Task: estimate the CCSD(T)//ωB97X-D3(BJ) result for the gas-phase dissociation RuCl2(CO) → RuCl2 + CO (remark: not checked against measurements).
Answer: bond dissociation energy D_0 1.20 eV

Q: What does r2SCAN-D4//ωB97X-D3(BJ) give for the removal of one fluorine atom from an isolated BeF2 molecule to leave BeF (remark: not checked against measurements)?
A: The bond dissociation energy D_0 is 6.97 eV.

Q: What does ωB97M-V//ωB97X-D3(BJ) give for the gas-phase dissociation CoCp(CNMe) → CoCp + CNMe (CNMe: methyl isocyanide) (remark: not checked against measurements)?
A: The bond dissociation energy D_0 is 1.84 eV.

Task: estimate the ωB97M-V//ωB97X-D3(BJ) result for the gas-phase dissociation FeF(CO)2 → Fe(CO)2 + F (remark: not checked against measurements; the double hybrid and the other functionals disagree; a ground state's spin is unsure).
Answer: bond dissociation energy D_0 5.10 eV

Q: What does r2SCAN-D4//ωB97X-D3(BJ) give for the removal of one fluorine atom from an isolated RhF2 molecule to leave RhF (remark: not checked against measurements; an electronic state is unsure)?
A: The bond dissociation energy D_0 is 4.61 eV.

Task: estimate the r2SCAN-D4//ωB97X-D3(BJ) result for the gas-phase dissociation SiMe2(OSiMe3) → SiMe(OSiMe3) + CH3 (remark: not checked against measurements).
Answer: bond dissociation energy D_0 2.42 eV

Task: estimate the PBE0-D3(BJ)//ωB97X-D3(BJ) result for the gas-phase dissociation CF3CH2I → CF3CH2 + I (parent molecule: 1,1,1-trifluoro-2-iodoethane) (remark: not checked against measurements).
Answer: bond dissociation energy D_0 2.28 eV

Task: estimate the B2GP-PLYP-D3(BJ)//ωB97X-D3(BJ) result for the gas-phase dissociation SeH(NEtMe) → SeH + NEtMe (remark: not checked against measurements).
Answer: bond dissociation energy D_0 1.98 eV

Task: estimate the PBE0-D3(BJ)//ωB97X-D3(BJ) result for the gas-phase dissociation BCl(NEtMe) → BCl + NEtMe (remark: not checked against measurements).
Answer: bond dissociation energy D_0 3.86 eV

Q: What does ωB97M-V//ωB97X-D3(BJ) give for the gas-phase dissociation SiF2I2 → SiF2I + I (remark: not checked against measurements)?
A: The bond dissociation energy D_0 is 3.16 eV.

Q: What does CCSD(T)//ωB97X-D3(BJ) give for the AlCl3 + AlCl3 dissociation channel of the isolated Al2Cl6 molecule (remark: not checked against measurements)?
A: The bond dissociation energy D_0 is 1.31 eV.

Q: What does B2GP-PLYP-D3(BJ)//ωB97X-D3(BJ) give for the gas-phase dissociation AlMe(O2CH) → AlMe + O2CH (remark: not checked against measurements)?
A: The bond dissociation energy D_0 is 4.36 eV.